Calculated properties

We ran rev-vdW-DF2//r2SCAN+rVV10 on the etch step (*Cl)2(*PH)GaCl → the surface without it + GaCl3(g) (GaCl3 leaving; once the site has reacted with 3 HCl) on bare GaP(110) (1.25 nm² cell) (remark: not checked against measurements; no saddle was found) and found that its E_act is 1.60 eV.
When the reaction SiH2Cl2(g) → SiHCl2* + H* (dissociative adsorption) at the two atoms of one dimer (bare Si and bare Si) on adsorbate-free Si(001)-(2×1) (lateral cell area of 2.36 nm²) is calculated with transition-state theory on HSE06-D3(BJ)//r2SCAN+rVV10 (remark: r2SCAN+rVV10 missed its lab check on barriers), the log10[k(400 °C)/s⁻¹], starting from the adsorbed state is 9.6 and the log10[k(600 °C)/s⁻¹], starting from the adsorbed state is 10.1.
When the gas-phase dissociative ionization e⁻ + Co(acac)(C4H6) → Co(acac)⁺ + 1,3-C4H6 + 2 e⁻ (acac: acetylacetonato, ligand: butadiene) is calculated with r2SCAN-D4//ωB97X-D3(BJ) (remark: not checked against measurements), the thermochemical threshold Eth(0 K) is 9.03 eV.
We ran HSE06 on r2SCAN geometries on the recoil ejection of Cl from the surface of rearranged amorphous SiO2 with OH, then modified by replacing OH with Cl (0.7 per nm²) (Cl knocked outward at 0° to the surface normal, starting 0.81 Å below the highest atom, 1 Cl-Si bond to the substrate, 1.45 nm² supercell at 0 K) (remark: not checked against measurements; a learned potential made the glass) and found that its neutral Cl removal energy at frozen geometry is 5.02 eV.
When an aluminum monovacancy next to nitrogen incorporated on the oxygen sublattice (V_Al–N_O) in theta-Al2O3 (charge -3, spin 1/2, on the Al site with 4 O at a mean 1.77 Å and the O site with 3 Al at a mean 1.83 Å, about Cs symmetry, nucleus: O with 4 Al at 1.80 to 2.03 Å, 2.46 Å from the atom with the most spin, mean of 2 alike) is calculated with hybrid DFT (HSE06), the l = 1 component of the spin population in the atom's PAW sphere is 0.022 electrons.
When the aqueous oxidation of the Ge-Ge bond of GeH(GeH3)2-GeH3 (a cluster model of germanium) by H2O2 with HCl (3 further explicit waters, etchant at 1 mol/L, its parts already together, one-step oxidation) is calculated with ωB97M-V/SMD//B3LYP-D4 (remark: this method missed its lab check; probably too high, as this functional overestimates saddles with a long O-O bond; ωB97M-V's barriers for Ge and SiGe are far above those from measured etch rates), the gas-phase electronic contribution to the activation free energy at 25 °C is 86.4 kJ/mol, the continuum solvation correction ΔΔG_solv to the free-energy barrier at 25 °C is 13.3 kJ/mol, the ΔZPE‡ at 25 °C is -1.9 kJ/mol, the thermal contribution to the activation enthalpy (excluding zero-point energy) at 25 °C is 2.5 kJ/mol and the entropy term (-TΔS) of the free energy barrier at 25 °C is 50.6 kJ/mol.
When Co(tmeda)Cl2* + SiH3* → Co(tmeda)Cl* + SiH3Cl* on Co/Si-terminated CoSi2(110) (tmeda: tetramethylethylenediamine) is calculated with r2SCAN+rVV10//rev-vdW-DF2 (remark: the same calculation in rev-vdW-DF2 missed its lab check; only an estimate, as no saddle converged; further bonds break past the saddle; the top lies below the separated reactants or products), the activation barrier from reactants adsorbed at infinite separation is 0.24 eV.
When a Zn atom (bonded to 5 O; 3.01 Å from the defect) at an O vacancy with one H 2.9 Å away (charge -1; as H on metal; the missing O was bonded to 2 Ga and 1 Zn; the metals nearest to the vacant site are In at 2.1 Å, In at 2.1 Å, Zn at 2.2 Å, Zn at 3.3 Å and Ga at 3.4 Å) in amorphous indium gallium zinc oxide with an atomic ratio of In:Ga:Zn = 2:1:2 is calculated with HSE06 on r2SCAN geometries (remark: such values missed their lab check; a learned potential made the glass; it may ionize in a larger cell; metals trap two of the electrons, and in HSE06 such forms are almost never as stable as charge +1; includes a lasting rearrangement of the glass), the ⁶⁷Zn quadrupolar coupling constant C_Q is -25.3 MHz.
When bismuth incorporated on the titanium sublattice (Bi_Ti) in hexagonal TiB2 (P6/mmm, #191) is calculated with optB86b-vdW on r2SCAN geometries (remark: not checked against measurements; may not be converged with the cell's size), the Bi impurity formation energy, referenced to bulk Bi and bulk Ti is 10.51 eV.
We ran DFT (PBEsol) on a single Ni adatom on diamond(111) with one H on each top C atom (remark: the same calculation in r2SCAN+rVV10 missed its lab check on metal adatoms; it has partly or wholly broken a bond of the surface) and found that its energy of adsorption from the free atom (negative for stable adsorption) is -1.539 eV.
When an N vacancy with added 2 H near the interface of Al2O3 on Al0.25Ga0.75N(0001) (1.5 Å into the Al0.25Ga0.75N from interface 1, the Ga face, (0001), of Al0.25Ga0.75N against Al2O3) is calculated with DFT (r2SCAN) (remark: one site in one model; the same calculation in HSE06 missed its lab check), the trap energy ET − EV for the +1/-1 transition, with respect to the Al0.25Ga0.75N valence band is 2.44 eV.
We ran r2SCAN ΔSCF on r2SCAN+rVV10 geometries on an O atom (bonded to H and O, and to Zr of the surface; donating an H bond to O) of intact adsorbed H2O2 on hydroxylated monoclinic ZrO2(-111), with 4.5 bridging OH per nm² (coverage 0.75 per nm²) (remark: its lab check passed, but had no case like this; at best metastable, as a reacted form is lower; a bond of the surface opens) and found that its O 1s initial-state shift vs. the substrate line is 2.10 eV.
When gaseous Fe(C2H4)(CO)4 (name: tetracarbonyl(ethylene)iron) is calculated with G0W0@ωB97X-D3(BJ)//ωB97X-D3(BJ) (remark: not checked against measurements), the IE of occupied level 13, numbered from the top with degenerate levels merged is 16.3 eV, the IE of occupied level 14, numbered from the top with degenerate levels merged is 16.8 eV, the IE of occupied level 15, numbered from the top with degenerate levels merged is 17.0 eV, the IE of occupied level 16, numbered from the top with degenerate levels merged is 18.8 eV, the IE of occupied level 17, numbered from the top with degenerate levels merged is 19.3 eV and the IE of occupied level 18, numbered from the top with degenerate levels merged is 19.6 eV.
We ran hybrid DFT (HSE06) on tantalum incorporated on the hafnium sublattice next to strontium incorporated on the hafnium sublattice (Ta_Hf–Sr_Hf) in HfZrO4 (Pc, #7) (polar orthorhombic phase, Hf and Zr in alternate (001) planes, charge -2, spin 1/2, about C1 symmetry, nucleus: Zr with 7 O at 2.07 to 2.23 Å, 3.44 Å from the atom with the most spin) (remark: hardly checked against measurements for such a metal; the isotropic part lacks core polarization) and found that its anisotropic component (A∥ − A_iso)/2 of the ⁹¹Zr hyperfine tensor is -0.58 MHz.
When the ligand transfer O* + MoF6 → O-MoF5* + F*, which hands F to a top Sn atom (originally bonded to 5 O) on bare rutile SnO2(110) (1.29 nm² cell) is calculated with r2SCAN+rVV10 (remark: sensitive to the slab's thickness; the saddle may be that of another motion), the zero-point energy correction to the activation barrier, relative to the adsorbed state is -0.02 eV and the ZPE(TS) − ZPE(separated reactants) is 0.05 eV.
We ran LAK ΔSCF on r2SCAN geometries on an O atom (neighbours In at 2.04 Å (which has 5 O), In at 2.10 Å (5 O), In at 2.10 Å (5 O); 3.03 Å from the defect) at an O vacancy (charge +2; the missing O was bonded to 4 In and 1 Zn; nearest metals Zn at 2.3 Å, In at 2.4 Å, In at 2.4 Å, In at 2.5 Å and In at 2.8 Å) in amorphous In-Zn oxide (In:Zn = 2:1) (remark: not checked against measurements; a learned potential made the glass; includes a lasting rearrangement of the glass; without the cell's charged background, about 0.2 eV higher per unit of positive charge) and found that its O 1s BE shift vs. mean O BE of the defect-free film is -0.20 eV.
We ran r2SCAN+rVV10 on the band of the Hf-O stretch of O bonded to Ga and Hf (mixed with the Ga-O stretch of O bonded to Ga and Hf; one mode per cell) at the reacting site after the step HfCl4 → HfCl3* + Cl* on bare beta-Ga2O3 (010) (A_cell = 1.4 nm²) (remark: such values missed their lab check in r2SCAN+rVV10; other bonds also changed, which the equation doesn't show; the product may have lower forms) and found that its harmonic frequency is 910 1/cm.
We ran binary-encounter-Bethe (BEB) theory on G0W0 levels//ωB97X-D3(BJ) on gaseous InMe(CF3) (name: methyl(trifluoromethyl)indium) (remark: this method missed its lab check) and found that its maximum total electron-impact ionization cross section is 12.6 Å².
When Si on C's site near the interface of SiO2 on the polar faces of 4H-SiC (model 3) (3.0 Å into the 4H-SiC from interface 2, the C face, (000-1), of 4H-SiC against SiO2, at a site bonded to 4 Si) is calculated with hybrid DFT (HSE06) (remark: one site in one model), the net spin magnetic moment in charge state +2 is 2 μ_B, the Si–C bond length, the shortest bond of the Si atom, in charge state +2 is 1.846 Å, the IAO-based partial atomic charge on Si at total charge +2 is 0.36 e and the maximum Hirshfeld spin moment on a single atom (Si), charge state +2 is 0.51 μ_B.
When vanadium incorporated on the cadmium sublattice in greenockite (CdS) is calculated with DD-RSH-CAM (remark: this method missed its lab check on levels), the FWHM at 300 K of the luminescence from hole capture by a centre of charge 0 is 0.46 eV.
When an O atom (in OH; bonded to H, and to 3 Ti of the surface) of reacted acetic acid (split into C2H3O (on Ti) and OH (on Ti)) on bare Ti(0001) (coverage 0.84 per nm²) is calculated with r2SCAN ΔSCF on r2SCAN+rVV10 geometries (remark: not checked against measurements; other products may be lower), the O 1s CLS with the bare substrate's work function added, vs. gaseous AcOH (O site bonded to H and C) is -2.75 eV, the initial-state part of the O 1s shift (relative to O bonded to H and C in gaseous AcOH, after adding the adsorbate-free surface's work function) is 0.87 eV and the final-state (screening) part of the O 1s shift (relative to O bonded to H and C in gaseous AcOH, after adding the adsorbate-free surface's work function) is -3.62 eV.
When the reaction Al-O + HCl → Al-Cl + H-O of one molecule with one Al-O bond in a-Zr2Al2O7 (at one 1.78 Å bond of the attacked AlO4 unit, selected for low transition-state energy, the leaving O bound to 1 Al and 2 Zr at 93° and 104° from the bond) is calculated with r2SCAN+rVV10 (remark: this method missed its lab check on reaction energies; a learned potential made the glass; other bonds change too; the search is unsure in glasses with a metal; the molecule falls apart with no barrier; the attacked bond doesn't fully break), the reaction energy relative to the gas-phase molecule and the pristine glass (negative = exothermic) is -0.10 eV.
We ran HSE06 on r2SCAN+rVV10 geometries on AbBcBbA BcCaCcB-stacked bilayer WSi2N4 with parallel layer orientation (with -2% biaxial strain applied, stacking notation starts at the bottom, capitals mark anions) (remark: not checked against measurements) and found that its average electrostatic potential at the top-layer atoms relative to the bottom-layer atoms is 99.8 mV.
We ran rev-vdW-DF2 on the transition state for diffusion of H into the Si/Ti-terminated C54-TiSi2(131) surface (axes a < b < c, 1.4 H atoms/nm², between its most stable site up to 2.15 Å deep and that 2.15 to 4.3 Å deep) and found that its height of H relative to the top atomic plane of the clean surface is -1.41 Å, its shortest H–Si distance is 1.84 Å, its shortest H–Ti distance is 1.88 Å and its partial charge on H from Bader analysis is -0.50 e.